With LAK on r2SCAN geometries, we obtain for an H atom (of a hydroxyl; nearest O at 0.969 and 2.38 Å; its O has Zn at 1.99 Å (which has 4 O), Zn at 2.19 Å (5 O), In at 2.28 Å (6 O)) at interstitial H (charge -1; as a hydroxyl; nearest metals Zn at 2.4 Å, Zn at 2.5 Å, In at 2.7 Å, Zn at 2.8 Å and Zn at 3.3 Å) in amorphous In-Ga-Zn-O (In:Ga:Zn = 1:1:2) (remark: such values missed their lab check, which had only other elements; a learned potential made the glass; metals trap two of the electrons, and in HSE06 such forms are almost never as stable as charge +1; includes a lasting rearrangement of the glass) a ²H quadrupolar coupling constant (C_Q) of 0.292 MHz and a quadrupolar asymmetry parameter η_Q of 0.05. Calculations on gaseous Ru(dmbd)(CO)3⁺ (doublet, cation of: tricarbonyl(2,3-dimethylbutadiene)ruthenium) with ωB97X-D3(BJ) yield a zero-point vibrational energy (ZPVE) of 4.648 eV. Calculations on a free pair of neutral sodium and rhodium atoms (lowest electronic state found, spin-unrestricted) with scalar-relativistic r2SCAN (remark: spin-contaminated, so the true ground state's may differ) yield a N_α − N_β at R = 0.6 Å of 0.00, a N_α − N_β at R = 0.7 Å of 0.00 and a N_α − N_β at R = 1.6 Å of 0.00. With r2SCAN on r2SCAN+rVV10 geometries, we obtain for one He atom in glassy Si₂N₂O (at one cell's bottleneck, in a ring of 5 Si, 4 N and 1 O atoms, centred 2.1 Å from the nearest atom of the undisturbed glass, closest contact He to N 2.23 Å) (remark: not checked against measurements; a learned potential made the glass) a permeation activation energy E_P (maximum along the most favorable pathway through the glass, measured from the free gas) of 0.95 eV and an overall diffusion barrier along the optimal minimum-energy path (MEP) through the glass, referenced to the lowest-energy site of 0.87 eV. Calculations on the gas-phase reaction WCl5 + SiH4 → WHCl4 + SiH3Cl with transition-state theory on ωB97M-V//PBE0-D3(BJ) (remark: not checked against measurements; spin-orbit coupling is treated only roughly) yield a log10 of the pseudo-first-order rate coefficient (s⁻¹) at 200 °C under 100 Pa of the co-reactant of -3.8, a log10 of the pseudo-first-order rate coefficient (s⁻¹) at 300 °C under 100 Pa of the co-reactant of -2.6 and a log10 of the pseudo-first-order rate coefficient (s⁻¹) at 400 °C under 100 Pa of the co-reactant of -1.8. With r²SCAN, we obtain for Ru-substituting Ti at the [001] symmetric tilt Σ5 (310) grain boundary in CsCl-type RuAl (substituting for Ru 1.7 Å from the boundary plane, one solute atom per 0.84 nm²) (remark: not checked against measurements) an impurity segregation energy with respect to a substitutional lattice site in bulk RuAl (negative if bound) of -0.24 eV. With r2SCAN-D4//ωB97X-D3(BJ), we obtain for the gas-phase dissociative ionization e⁻ + ZnCl(NH2) → ZnCl⁺ + NH2 + 2 e⁻ (remark: not checked against measurements) an E_th (thermochemical, 0 K) of 12.46 eV. With r2SCAN+rVV10, we obtain for a free-standing Hf₀.₅Zr₀.₅O₂ slab (parent phase: monoclinic P21/c, orientation: (1̄01), cation layers: 8) (Hf and Zr in alternate planes, 2×1 cell, bare) (remark: not checked against measurements; the k-mesh can miss a band edge) an electron affinity (EA) based on the bulk conduction band edge, averaged over the top and bottom surfaces of 2.44 eV. Calculations on the reaction [CH3S]* + Hf(NMe2)4 → NMe2* + [CH3S]Hf(NMe2)3 (Hf(NMe2)4 = tetrakis(dimethylamido)hafnium) at a full inhibitor layer of methanethiol (bound by MeSH → CH3S* + ½ H2; 8.1 per nm²), less one molecule per cell, on clean tungsten (110) surface (1.48 nm² cell) with optB88-vdW//r2SCAN+rVV10 (remark: not checked against measurements; an inhibitor lifts off the surface, over an unknown barrier; from a constrained structure, not a true saddle; the reference layer relaxed to a lower form) yield a TS energy relative to separated reactants of 2.46 eV and an energy barrier with respect to the adsorbed state of 3.43 eV. With r2SCAN ΔSCF on HSE06 geometries, we obtain for a Ga atom (bonded to 4 O at 1.83 to 1.89 Å; 2.6 Å from the defect's centre; 0.8 Å into the amorphous InGaZnO4 from the interface) at an O vacancy with added 2 H (charge +4; 1.8 Å into the amorphous InGaZnO4 from the interface) in a stack of amorphous Al2O3 on amorphous InGaZnO4 (remark: atoms' shifts narrowly missed their lab check; one small model of the interface; includes a wider rearrangement of the stack; atoms move off their sites; the passivant doesn't stay bonded at the defect; the defect has rebonded away from its first site) a Ga 2p BE shift vs. the same atom without the defect of 1.22 eV. With B3LYP-D4/C-PCM with no outer waters, we obtain for aqueous [Ge(OH)3]⁻ (trigonal pyramidal, singlet) a shortest distance from Ge to a coordinated hydroxide oxygen of 1.905 angstrom and a maximum Ge–O bond length to a hydroxide ligand of 1.927 angstrom. Calculations on the Σ61 (954)[-111] symmetric tilt grain boundary in fcc Cu with RPBE (remark: not checked against measurements; a lower structure may exist) yield a work of separation of the interface of 1.92 J m⁻². With PBEsol on HSE06 geometries, we obtain for a Ca atom occupying an In lattice site (Ca_In) in c-In₂O₃ (charge +1, spin 1, on the In site with 6 O at a mean 2.18 Å, about Ci symmetry, nucleus: Ca with 6 O at 2.28 to 2.37 Å, part of the defect, 2.37 Å from the atom with the most spin) (remark: a lower, rearranged state exists; the isotropic part lacks core polarization) an isotropic ⁴³Ca hyperfine coupling a of 1.76 MHz and an axial ⁴³Ca hyperfine coupling b (A∥ = a + 2b) of -0.16 MHz. With r²SCAN, we obtain for a Sn–C defect pair (Sn_Si–C_Si) in alpha-quartz SiO₂ [P3₂21, #154] (charge +1, C1 symmetry, atom: the defect's C, with 3 O as neighbours) a largest eigenvalue of the on-site force-constant matrix (all other atoms held fixed) of 77.3 eV/Å², an on-site force constant along the intermediate principal axis (all other atoms fixed) of 69.6 eV/Å² and a self-force constant along the softest principal axis with the rest of the lattice frozen of 19.7 eV/Å². With r²SCAN, we obtain for CoSi₂ [Fm3̄m, #225] (fluorite-type structure, in tension along [111], other stresses relaxed) a strain energy at 1% tensile strain of 0.9 meV atom⁻¹, a strain energy at 2.5% tensile strain of 5.8 meV atom⁻¹, a strain energy at 5% tensile strain of 21.8 meV atom⁻¹, a strain energy at 7.5% tensile strain of 44.5 meV atom⁻¹ and a strain energy at 8.8% tensile strain of 56.8 meV atom⁻¹. Calculations on the aqueous cleavage of the Si-C bond of Si(OSiH3)3-CH3 (a cluster model of a low-k organosilicate) by H3PO4 (3 further explicit waters, etchant at 1 mol/L, direct path with no adduct) with ωB97M-V/SMD//B3LYP-D4 (remark: this method missed its lab check) yield an electronic energy of the reactant complex relative to the isolated reactants of -38.3 kJ/mol, an electronic energy of the transition state relative to the separated reactants (Si-O forms, Si-C breaks and 2 H transfers) of 125.5 kJ/mol and an electronic energy of the post-reaction complex with respect to the separated reactants of -127.6 kJ/mol.